Mg₂CdO₃(10-10) (P-3m1), thickness t = 10.6 Å by DFT-LDA → work function Φ 4.05 eV
chalcopyrite AgInSe2 (I-42d), (110) surface, 10.9 Å film by DFT (PBEsol) → IP 5.58 eV
ordered GeSe₀.₅Te₀.₅ (P2₁/m), nanosheet, 2L by rev-vdW-DF2 (remark: doubtful: the cells may differ in a second way, such as a distortion that only some of them made, so their differences needn't come from the stated change) → IP 4.45 eV
ordered Cd₀.₅Hg₀.₅Te(11-20) (R3m), thickness t = 4.7 Å by r2SCAN meta-GGA → E_vac − E_CBM 3.51 eV
FeCoSi₄(11-20) (R-3m), thickness t = 5.7 Å by DFT (PBE) (remark: doubtful) → work function Φ 4.80 eV
In4Se3S (Pm), sheet, 2 layers by PBEsol+D3(BJ) → direction-averaged hole mass mh (harmonic mean) 2.047 m_0
Be₆TeSe₅ (Cm) by DFT-LDA → E_f -0.72 eV per atom
InGaAlAs3 (Imm2) by DFT (PBE) (remark: doubtful: the gap is so narrow that the bands may be inverted) → electron effective mass m* 0.02 m_0
LiGa3 (Pm-3m) by DFT-LDA → mean density of states in a window of roughly ±0.4 eV centred on EF 0.305 states/eV per atom
InGaSbP (I212121) by PET-MAD-S 1.6 (machine-learned potential) → alloy formation enthalpy from the P-4m2 parent compounds InGaSb₂ and InGaP₂ 37.55 meV atom⁻¹
TiHfCN(11-20) (R3m), thickness t = 9.4 Å by DFT (PBEsol) → computed electronic band gap 0.00 eV
HfPtSe3Te (Pm), sheet, 1 layer by PBE+D3(BJ) → E_f -0.59 eV per atom
CaCu₂SnSe₄ (I-4), nickel substituting for copper (Ni_Cu) (site 1 of 2), 1/8 substitution by MACE-MPA-0 (machine-learned potential) → energy of substitution 0.50 eV
niobium diselenide (P6₃/mmc), nanosheet, 3L by DFT (PBEsol) → mean density of states in a window of roughly ±0.2 eV centred on EF 0.853 states/eV per atom
potassium aurate (P2₁/c) by DFT (PBEsol) → direction-averaged hole mass mh (harmonic mean) 1.367 m_0, Hill-averaged shear modulus GH 23.98 GPa, VRH-averaged elastic modulus E 63.75 GPa, highest Γ-point phonon frequency of the simulation cell 589.1 cm-1, Hill-averaged Poisson ratio 0.329, speed of sound (longitudinal, polycrystalline) 3.674 km/s
LaGeSn (I-4m2) by PET-OMat-S (machine-learned potential) → E_f -0.60 eV per atom
WSSe (P-3m1), P substituting for Se, 1 in 8 by rev-vdW-DF2 → energy of substitution 1.10 eV
Al2In4Te3Se3, sheet by r2SCAN meta-GGA (remark: doubtful) → IP 5.82 eV
YLuO₃(11-20) (P-3m1), thickness t = 5.4 Å by DFT (PBE) → IP 3.88 eV
phosphorus, substitutional silicon dopant (Si_P) in a sheet, 1/32 substitution by r2SCAN meta-GGA → IP 5.94 eV
titania (P3₂21) by DFT (PBE) → theoretical density 2.193 g/cm³, mean nearest-neighbour (NN) spacing 1.822 Å, unit-cell edge length a 5.756 Å, unit-cell parameter c 6.324 Å, average distance from Ti to its 4 nearest neighbors 1.822 Å [experiment: TiO2 (rutile, P42/mnm): density = 4.24 g/cm³ (specific gravity of mineral)]
Mg3Au (P63/mmc), (0001) surface, 17.1 Å film by rSCAN → mean density of states in a window of roughly ±0.2 eV centred on EF 0.326 states/eV per atom
InGa₃Al₂N₆ (Cm), neutral aluminum vacancy defect (v_Al) (site 1 of 2), 36 atoms/cell by DFT (PBEsol) → total spin moment ms of the cell 2.987 Bohr magnetons, maximum spin magnetic moment on a single atom 0.422 Bohr magnetons
tolbachite (CuCl2) (C2/m), sheet, 1 layer by DFT-LDA → work function Φ 6.79 eV
NiAgAl₂ (C2/m) by DFT (PBE) → mean atomic volume 14.7 Å³/atom
In2AlPAs2 (Cm) by DFT-LDA → computed Eg (direct) 0.674 eV
NaH (I4/mmm), Ba substituting for Na, under +1% of biaxial strain in the (001) plane, 1 in 16 by DFT (PBE) → maximum spin magnetic moment on a single atom 0.069 Bohr magnetons
1T-titanium diselenide (P-3m1), nanosheet, 1-layer-thick film by DFT-LDA → work function Φ 5.58 eV
ordered AlSb₀.₅P₀.₅(11-20) (R3m), thickness t = 4.1 Å by DFT (PBE) → E_vac − E_CBM 3.50 eV
vanadium dioxide(R), (0 0 1) facet, thickness t = 7.1 Å by CHGNet 0.3.0 (machine-learned potential) → surface formation energy 0.93 J/m2
Mg₃CuO₄ (Pm-3m), neutral copper vacancy defect (v_Cu), 32-atom supercell, elemental reference states by SevenNet-0 (machine-learned potential) → energy of formation 0.59 eV
TaTi3 (Fm-3m) by PET-OMat-S (machine-learned potential) (remark: doubtful: the cell and its end members may not have kept one structure) → mixing enthalpy (reference states: Ta and Ti, both in space group Im-3m) 14.52 meV atom⁻¹